Within HISS, one N atom replacing one O atom in a-InGaZnO4 cooled at a rate of 270 K ps⁻¹ (at an O site originally bonded to Ga at 1.84 Å, Zn at 1.98 Å, Zn at 2.15 Å, In at 2.20 Å) (remark: a learned potential made the glass; not checked against measurements, and a related check on crystals missed; a single hole may be bound too weakly; one site in one model) is found to have an effective electron–electron correlation energy U of 0.55 eV.